Calculated properties

the reaction RuO(dmpd)* → Ru(dmpd)* + O* on Ru(10-15) (dmpd: 2,4-dimethylpentadienyl) was studied in RPBE//rev-vdW-DF2 (remark: the barrier may be too low, as DFT didn't follow the whole path), where its intrinsic activation energy of the surface step, from the adsorbed reactant equals 0.44 eV.
Within r2SCAN+rVV10//rev-vdW-DF2, the reaction MoH2(Cp)* → MoH(Cp)* + H* on Mo(321) (remark: the same calculation in rev-vdW-DF2 missed its lab check; the barrier may be far too high, as the path may not begin at the reactant's lowest pose) is found to have an intrinsic activation energy of the surface step, from the adsorbed reactant of 0.50 eV.